Calculated properties

Task: estimate the r2SCAN result for vacancy-assisted manganese migration in TaTiN₂ (I4₁/amd, #141) (ordered compound, not a random alloy, X_N–V_N pair (X = migrating atom)).
Answer: Bader charge of Mn in the lowest-energy configuration -0.75 e, m_Mn, lowest-energy state 0 μB, ground-state relaxation volume 8.3 Å^3, d_min(Mn-Ti) in the lowest-energy configuration 2.13 angstrom, d_min(Mn-N) in the lowest-energy configuration 2.27 angstrom and d_min(Mn-Ta) in the lowest-energy configuration 2.28 angstrom

Q: What does r2SCAN give for amorphous Si₂N₂O with one added Mn atom (net charge +1, mean of the cells) (remark: a learned potential made the glass)?
A: The Bader charge of manganese (Mn) at the saddle point of the diffusion hop is 1.02 e, the saddle-point net spin moment for migration is 4 μB, the d_min(Mn–X), X = any atom, migration saddle point is 2.07 angstrom and the network deformation energy of the glass in the activated state of the diffusion hop is 1.00 eV.